Calculations on rhombohedral TaAl<sub>5</sub> in R-3c, No. 167 (+1.5% uniaxial deformation along [0001]) with EAM (force field) (remark: doubtful: it relaxed to a cell whose proportions differ from the given one's by over 8%) yield a strain energy per atom of 0.920 meV atom⁻¹ and a longitudinal stress in uniaxial tension (+) or compression (−) of 1.170 GPa.
With PET-OMat-S (machine-learned potential), we obtain for tetragonal La<sub>2</sub>O<sub>2</sub>Te in I4/mmm, No. 139 (ε<sub>biax</sub> = -1% in the (001) plane) a strain energy per atom of 2.039 meV atom⁻¹ and a half-trace of the in-plane stress tensor (compression negative) of -1.514 GPa.